## M-fergusonite TmNbO₄
r2SCAN results
average on-site IFC (Tm): 219 N/m
average on-site IFC (Nb): 598 N/m
average on-site IFC (O): 229 N/m

## ordered Sr₀.₅Ca₀.₅Te [R3̄m]
r2SCAN+rVV10 results
average on-site IFC (Sr): 67 N/m
average on-site IFC (Ca): 60 N/m
average on-site IFC (Te): 71 N/m

## CaTi3O7 [Pnma]
r2SCAN results
average on-site IFC (Ca): 122 N/m
average on-site IFC (Ti): 508 N/m
average on-site IFC (O): 236 N/m

## AgNiRuF6 [P-31c]
r2SCAN+U results
average on-site IFC (Ag): 57 N/m
average on-site IFC (Ni): 219 N/m
average on-site IFC (Ru): 529 N/m
average on-site IFC (F): 119 N/m